Simulation summary

| Compound | Space group | Theory | Remark | Calculated bandgap [eV] | observed |
|---|---|---|---|---|---|
| rock-salt columbium carbide | - | r2SCAN+rVV10 | - | 0.00 | band gap = 0 eV (NaCl type, a metal, no gap) |
| PtMoS4 | P-6m2 | GFN1-xTB (tight binding) | doubtful: it relaxed to a cell whose proportions differ from the given one's by over 8% | 0.00 | - |